DFT results

zinc tungsten nitride (ZnWN$_2$) (P6$_3$/mmc, No. 194), Zn-site vacancy ($\mathrm{V_{Zn}}$) | r²SCAN with HSE06 band edges (remark: Its formation energy is below zero at every Fermi level, so either the crystal takes up this defect in bulk, or a competing phase that would limit it isn't listed) | (0/-1) charge transition level above the VBM: 0.01 eV | (0/-1) charge transition level below the CBM: 0.95 eV | (-1/-2) charge transition level above the VBM: 0.04 eV | (-1/-2) charge transition level below the CBM: 0.92 eV
Ba4B2ON4 (Cmce), N vacancy | DD-RSH-CAM (remark: further charges may be stable) | (+1/0) charge transition level above the VBM: 3.78 eV | (+1/0) charge transition level below the CBM: 1.12 eV | (0/-1) charge transition level above the VBM: 4.08 eV | (0/-1) charge transition level below the CBM: 0.82 eV | (-1/-2) charge transition level above the VBM: 4.36 eV | (-1/-2) charge transition level below the CBM: 0.54 eV
Li$_2$CN$_2$ (I4/mmm, No. 139), Cu substituting for Li ($\mathrm{Cu_{Li}}$) | r²SCAN with HSE06 band edges | (+1/0) charge transition level above the VBM: 1.87 eV | (+1/0) charge transition level below the CBM: 3.02 eV
CuLaTeS (P2$_1$/c, No. 14), Cu-site vacancy ($\mathrm{V_{Cu}}$) | HSE | (0/-1) charge transition level above the VBM: 0.01 eV | (0/-1) charge transition level below the CBM: 1.05 eV
lanthanum zinc gallium selenide (La$_3$ZnGaSe$_7$) (P6$_3$, No. 173), Zr substituting for La ($\mathrm{Zr_{La}}$) | HSE | (+1/0) charge transition level above the VBM: 1.50 eV | (+1/0) charge transition level below the CBM: 0.95 eV
K2AgSb3O9 (Pn-3), interstitial H | r²SCAN with HSE06 band edges | (+1/0) charge transition level above the VBM: 2.86 eV | (+1/0) charge transition level below the CBM: 0.05 eV | (0/-1) charge transition level above the VBM: 2.87 eV | (0/-1) charge transition level below the CBM: 0.05 eV
strontium aluminum oxide (SrAl$_2$O$_4$) (P2$_1$, No. 4), interstitial H ($\mathrm{H_{i}}$) | HSE | (+1/-1) charge transition level above the VBM: 4.16 eV | (+1/-1) charge transition level below the CBM: 1.79 eV
Ga2AlSb3 (I-4m2), Mg on Al's site | HSE | (0/-1) charge transition level above the VBM: 0.02 eV | (0/-1) charge transition level below the CBM: 1.16 eV
hexagonal La$_2$O$_3$ (P$\bar{3}$m1, No. 164), lanthanum–oxygen divacancy ($\mathrm{V_{La}}$–$\mathrm{V_{O}}$) | PBE0 (remark: the host may rearrange around v_La–v_O(+1)) | (+1/-1) charge transition level above the VBM: 1.73 eV
PdSeO$_3$ (P2$_1$/m, No. 11), Cl substituting for O ($\mathrm{Cl_{O}}$), site 4f at 0.3 0.54 0.29 | HSE (remark: further charges may be stable) | (+1/0) charge transition level above the VBM: 1.22 eV | (+1/0) charge transition level below the CBM: 1.62 eV
HfO2 (Pca21), Mo on Hf's site | HSE | (+2/+1) charge transition level above the VBM: 2.11 eV | (+2/+1) charge transition level below the CBM: 3.97 eV | (+1/0) charge transition level above the VBM: 2.46 eV | (+1/0) charge transition level below the CBM: 3.63 eV | (0/-1) charge transition level above the VBM: 3.81 eV | (0/-1) charge transition level below the CBM: 2.27 eV
strontium gallium phosphide (Sr$_3$Ga$_2$P$_4$) (C2/c, No. 15), P-site vacancy ($\mathrm{V_{P}}$), site 8f at 0.16 0.08 0.58 | HSE (remark: further charges may be stable) | (+3/+2) charge transition level above the VBM: 0.15 eV | (+3/+2) charge transition level below the CBM: 1.62 eV | (+2/+1) charge transition level above the VBM: 0.22 eV | (+2/+1) charge transition level below the CBM: 1.55 eV | (+1/0) charge transition level above the VBM: 0.97 eV | (+1/0) charge transition level below the CBM: 0.81 eV
alpha-quartz SiO2 (P3221), interstitial H | HSE | (+1/-1) charge transition level above the VBM: 5.08 eV | (+1/-1) charge transition level below the CBM: 2.73 eV
Y3ONS2 (C2/m), Mn on Y's site, site 4i at 0.39 0 0.06 | r²SCAN with HSE06 band edges | (+2/+1) charge transition level above the VBM: 0.82 eV | (+2/+1) charge transition level below the CBM: 2.41 eV | (+1/0) charge transition level above the VBM: 1.06 eV | (+1/0) charge transition level below the CBM: 2.18 eV | (0/-1) charge transition level above the VBM: 1.79 eV | (0/-1) charge transition level below the CBM: 1.45 eV
chalcopyrite MgSiAs$_2$ (I$\bar{4}$2d, No. 122), interstitial H ($\mathrm{H_{i}}$) | HSE | (+1/-1) charge transition level above the VBM: 1.15 eV | (+1/-1) charge transition level below the CBM: 0.66 eV
C (Fd$\bar{3}$m, No. 227), complex of Sn at a substitutional site and interstitial C ($\mathrm{Sn_{C}}$–$\mathrm{C_{i}}$) | HSE (remark: Sn_C–C_i(+1) may not be converged; Sn_C–C_i(0) may not be converged) | (+1/0) charge transition level above the VBM: 1.14 eV | (+1/0) charge transition level below the CBM: 4.17 eV
CsTmS2 (R-3m), interstitial H | HSE (remark: 4f levels left out) | (+1/-1) charge transition level above the VBM: 2.07 eV | (+1/-1) charge transition level below the CBM: 0.94 eV
wurtzite ZnTe, Te on the Zn site ($\mathrm{Te_{Zn}}$) | r²SCAN+rVV10 with HSE06 band edges | (-1/-2) charge transition level above the VBM: 1.51 eV | (-1/-2) charge transition level below the CBM: 0.84 eV
Ag10Si3S11 (P-1), Sr on Ag's site, site 2i at 0.39 0.97 0.3 | r²SCAN with HSE06 band edges (remark: further charges may be stable) | (+1/0) charge transition level above the VBM: 1.99 eV | (+1/0) charge transition level below the CBM: 0.02 eV
α-Al$_2$O$_3$, Ti substituting for Al ($\mathrm{Ti_{Al}}$) | r²SCAN with HSE06 band edges | (+1/0) charge transition level above the VBM: 4.48 eV | (+1/0) charge transition level below the CBM: 3.62 eV | (0/-1) charge transition level above the VBM: 6.39 eV | (0/-1) charge transition level below the CBM: 1.71 eV
α-GeSe, interstitial H ($\mathrm{H_{i}}$) | HSE | (+1/-1) charge transition level above the VBM: 0.95 eV | (+1/-1) charge transition level below the CBM: 0.41 eV
magnesium tantalum iridium antimonide (MgTa$_2$Ir$_3$Sb$_3$) (Cc, No. 9), C substituting for Sb ($\mathrm{C_{Sb}}$), site 4a at 0.25 0.25 0.26 | HSE | (0/-1) charge transition level above the VBM: 0.64 eV | (0/-1) charge transition level below the CBM: 0.89 eV
α-Si3N4 (P31c), Li on Si's site, site 6c at 0.08 0.51 0 | DD-RSH-CAM | (0/-1) charge transition level above the VBM: 1.78 eV | (0/-1) charge transition level below the CBM: 5.52 eV | (-1/-3) charge transition level above the VBM: 3.45 eV | (-1/-3) charge transition level below the CBM: 3.85 eV
yttrium fluoride (YF$_3$) (P$\bar{3}$c1, No. 165), interstitial F ($\mathrm{F_{i}}$) | HSE | (+1/0) charge transition level above the VBM: 0.32 eV | (+1/0) charge transition level below the CBM: 9.70 eV | (0/-1) charge transition level above the VBM: 2.28 eV | (0/-1) charge transition level below the CBM: 7.74 eV